## adsorbed NH$_2$ on the N/Ti-terminated (100) surface of TiN, in-plane cell area 1.07 nm²
optB88-vdW//rev-vdW-DF2 results
remark: not checked against measurements
mean formation energy per adsorbate (0.9 per nm², against NH3(g) and H2(g)): -0.44 eV
mean formation energy per adsorbate (3.7 per nm², against NH3(g) and H2(g)): -0.49 eV
mean formation energy per adsorbate (5.6 per nm², against NH3(g) and H2(g)): -0.50 eV
mean formation energy per adsorbate (7.5 per nm², against NH3(g) and H2(g)): -0.49 eV
mean formation energy per adsorbate (9.3 per nm², against NH3(g) and H2(g)): -0.46 eV
mean formation energy per adsorbate (11.2 per nm², against NH3(g) and H2(g)): -0.42 eV

## rhodium (111) surface with adsorbed CH$_3$C, in-plane cell area 1.01 nm²
rev-vdW-DF2 results
mean formation energy per adsorbate (1.0 per nm², against CH4(g) and H2(g)): 0.84 eV
mean formation energy per adsorbate (4.0 per nm², against CH4(g) and H2(g)): 0.89 eV
mean formation energy per adsorbate (5.0 per nm², against CH4(g) and H2(g)): 0.91 eV
mean formation energy per adsorbate (6.0 per nm², against CH4(g) and H2(g)): 0.92 eV
mean formation energy per adsorbate (7.0 per nm², against CH4(g) and H2(g)): 0.96 eV
mean formation energy per adsorbate (7.9 per nm², against CH4(g) and H2(g)): 1.01 eV

## iridium (111) surface with adsorbed Al(CH$_3$), in-plane cell area 1.03 nm²
rev-vdW-DF2 results
remark: not checked against measurements
mean formation energy per adsorbate (9.7 per nm², against Al(s), CH4(g) and H2(g)): -1.27 eV

## layer of O adatoms on the Si-terminated (110) surface of Mo$_5$Si$_3$, in-plane cell area 1.01 nm²
rev-vdW-DF2 results
remark: not checked against measurements; the surface itself rearranges; at best metastable in rev-vdW-DF2
mean formation energy per adsorbate (23.9 per nm², against O2(g)): -3.29 eV

## SiCl on CsCl-type RuSi(110) with mixed Ru/Si termination, in-plane cell area 0.97 nm²
r²SCAN+rVV10//rev-vdW-DF2 results
remark: not checked against measurements
mean formation energy per adsorbate (9.3 per nm², against SiH4(g), HCl(g) and H2(g)): -1.23 eV
mean formation energy per adsorbate (10.3 per nm², against SiH4(g), HCl(g) and H2(g)): -1.06 eV

## I/θ-CuAl$_2$(001) adlayer system with atomic I on the Al termination, in-plane cell area 1.46 nm²
rev-vdW-DF2 results
remark: not checked against measurements
mean formation energy per adsorbate (0.7 per nm², against I2(g)): -1.72 eV
mean formation energy per adsorbate (1.4 per nm², against I2(g)): -1.74 eV
mean formation energy per adsorbate (2.7 per nm², against I2(g)): -1.74 eV
mean formation energy per adsorbate (4.1 per nm², against I2(g)): -1.73 eV
mean formation energy per adsorbate (4.8 per nm², against I2(g)): -1.71 eV
mean formation energy per adsorbate (5.5 per nm², against I2(g)): -1.69 eV

## an adlayer of CH on Si-terminated tetragonal MoSi2(112), 1.24 nm² cell
rev-vdW-DF2 results
remark: not checked against measurements; the surface itself rearranges; at best metastable in rev-vdW-DF2
mean formation energy per adsorbate (11.3 per nm², against CH4(g) and H2(g)): 1.45 eV

## atomic C overlayer on the Ni-Si co-terminated (111) face of NiSi, in-plane cell area 1.16 nm²
RPBE//rev-vdW-DF2 results
remark: not checked against measurements; the surface itself rearranges; at best metastable in rev-vdW-DF2; lies above a mixture of thinner and denser layers in rev-vdW-DF2
mean formation energy per adsorbate (12.1 per nm², against CH4(g) and H2(g)): 2.73 eV